{"formula": "NaGaSe2", "sg": "I4/mcm, tetragonal", "xc": "TM", "formation energy per atom [eV/atom]": -0.89}
{"formula": "SrMg2H6", "sg": "P4/mmm, tetragonal", "xc": "HSE06", "formation energy per atom [eV/atom]": -0.37}
{"formula": "MgScTi", "sg": "P4/nmm, tetragonal", "xc": "r²SCAN-L", "formation energy per atom [eV/atom]": 0.02}
{"formula": "SrNb2Si2C", "sg": "P4/mmm, tetragonal", "xc": "r²SCAN", "formation energy per atom [eV/atom]": -0.50}
{"formula": "AlPbTe3", "sg": "P-31m, trigonal", "xc": "LDA", "formation energy per atom [eV/atom]": -0.12}
{"formula": "ordered Hf2.5Zr0.5As4", "sg": "I-4, tetragonal", "xc": "PBEsol", "formation energy per atom [eV/atom]": -0.87}
{"formula": "Ba2LaTaO6", "sg": "C2/m, monoclinic", "xc": "HSE06", "formation energy per atom [eV/atom]": -3.24}
{"formula": "Mg2CdZnSe2S2", "sg": "Cm, monoclinic", "xc": "PBEsol", "formation energy per atom [eV/atom]": -0.98}
{"formula": "ordered In0.8Ga0.2P", "sg": "I-4, tetragonal", "xc": "PBEsol", "formation energy per atom [eV/atom]": -0.24}
{"formula": "TaRuIrCo", "sg": "Pmmm", "xc": "HSE06", "remark": "doubtful: it includes the strain energy of another functional's geometry", "formation energy per atom [eV/atom]": -0.33}
{"formula": "MnFeAl3", "sg": "Cmcm, orthorhombic", "xc": "r²SCAN", "remark": "doubtful", "formation energy per atom [eV/atom]": -0.19}
{"formula": "Pb4SSe2Te", "sg": "P4/mmm, tetragonal", "xc": "PBEsol", "formation energy per atom [eV/atom]": -0.47}
{"formula": "La2SeF2Cl2", "sg": "R-3m, rhombohedral", "xc": "r²SCAN+D3(BJ)", "formation energy per atom [eV/atom]": -3.38}
{"formula": "Ti3Ru", "sg": "Immm", "xc": "BEEF-vdW", "formation energy per atom [eV/atom]": -0.40}
{"formula": "ZrSiSb2", "sg": "Amm2, orthorhombic", "xc": "LDA", "remark": "doubtful: it includes the strain energy of another functional's geometry", "formation energy per atom [eV/atom]": -0.46}
{"formula": "In2Ga2AlSb5", "sg": "R3m", "xc": "LDA", "formation energy per atom [eV/atom]": -0.12}
{"formula": "CdGaPSe", "sg": "R3m, rhombohedral", "xc": "PET-MAD-S 1.6 (machine-learned potential)", "formation energy per atom [eV/atom]": -0.56}
{"formula": "BaGaAlTe4", "sg": "P4/nbm, tetragonal", "xc": "MS1", "formation energy per atom [eV/atom]": -0.93}
{"formula": "KAgF2", "sg": "R-3m, rhombohedral", "xc": "RPA@r²SCAN", "formation energy per atom [eV/atom]": -1.93}
{"formula": "ordered Hf0.5Zr1.5Cu", "sg": "P4mm, tetragonal", "xc": "AM05", "formation energy per atom [eV/atom]": -0.14}
{"formula": "RuRh2Ag", "sg": "P3m1, trigonal", "xc": "PBEsol", "formation energy per atom [eV/atom]": 0.21}
{"formula": "VZrSnSe6", "sg": "R3, rhombohedral", "xc": "BEEF-vdW", "formation energy per atom [eV/atom]": -0.69}
{"formula": "beta-bismuth tetratitanate", "xc": "MACE-MPA-0 (machine-learned potential)", "formation energy per atom [eV/atom]": -2.70}
{"formula": "RhAg2CuAl4", "sg": "P3m1, trigonal", "xc": "MS2", "remark": "doubtful: it includes the strain energy of another functional's geometry", "formation energy per atom [eV/atom]": -0.31}
{"formula": "TiTaZn2", "sg": "P4/mmm", "xc": "r²SCAN+rVV10", "formation energy per atom [eV/atom]": -0.15}
{"formula": "Ga2TeSSe", "sg": "Cc", "xc": "r²SCAN", "formation energy per atom [eV/atom]": -0.62}
{"formula": "Ag2HfSe3", "sg": "Imm2, orthorhombic", "xc": "MS-B86bl", "formation energy per atom [eV/atom]": -0.53}
{"formula": "LiKMoO4", "sg": "I-4", "xc": "r²SCAN", "formation energy per atom [eV/atom]": -2.24}
{"formula": "ordered NbAs0.25P0.75", "sg": "C2, monoclinic", "xc": "PBEsol", "formation energy per atom [eV/atom]": -1.01}
{"formula": "Heusler-type trimanganese silicide", "experiment": "formation enthalpy = -136.8 kJ/mol", "xc": "r²SCAN", "remark": "doubtful: the run may have ended in a false, metastable or unconverged electronic or spin state", "formation energy per atom [eV/atom]": -0.13}
{"formula": "Ba2SrZnS4", "sg": "P2/m, monoclinic", "xc": "PBEsol", "formation energy per atom [eV/atom]": -1.61}
{"formula": "Sc4HfTaCo6", "sg": "I4/mmm, tetragonal", "xc": "r²SCAN", "formation energy per atom [eV/atom]": -0.35}